Simulation summary

ordered In₀.₅Al₀.₅P₀.₇₅As₀.₂₅ in #6 by r²SCAN+rVV10 => compression modulus 77 GPa
Si₅Ge₇ in #8 by MACE-MPA-0 (machine-learned potential) => compression modulus 81 GPa
PdMg in #123 by PET-MAD-S 1.6 (machine-learned potential) (remark: doubtful: it relaxed to a cell whose proportions differ from the given one's by over 8%) => compression modulus 92 GPa
PtNi₅ in #10 by MACE-MPA-0 (machine-learned potential) => compression modulus 219 GPa
Pt₃Ge in #221, at the lattice parameters of Pt₃Sn by r2SCAN meta-GGA => compression modulus 154 GPa
SC16 aluminum arsenide by DFT (PBEsol) => compression modulus 72 GPa; vs measured: AlAs (zincblende, F-43m): bulk modulus 74 GPa
HfTi₂NbN₄ in #10 by PET-OMat-S (machine-learned potential) => compression modulus 263 GPa
InB2AlN4 in P3m1 by DFT (PBE) => compression modulus 207 GPa
Te2SO9 in Cmmm by SevenNet-0 (machine-learned potential) => compression modulus 115 GPa
yttrium antimonide (YSb) in #225, at the lattice parameters of YAs by DFT-LDA => compression modulus 143 GPa; vs measured: unstrained YSb (NaCl type, Fm-3m): bulk modulus 66 GPa
ordered AlSb₀.₇₅As₀.₂₅ in #215 by PET-OMAD-S (machine-learned potential) => compression modulus 55 GPa
LiSbS₂ in #164 by DFT (PBE) => compression modulus 42 GPa
Ta2NbCN2 in Cm by PET-OMat-S (machine-learned potential) => compression modulus 292 GPa
ordered Ta₀.₂₅Nb₀.₇₅Sb in #25 by PET-MAD-S 1.6 (machine-learned potential) => compression modulus 116 GPa
CrMoCN in #8 by MACE-MPA-0 (machine-learned potential) => compression modulus 232 GPa
niobium (Nb) in #229 by r2SCAN meta-GGA => compression modulus 174 GPa; vs measured: bulk modulus 170.7 GPa (bcc, 298 K)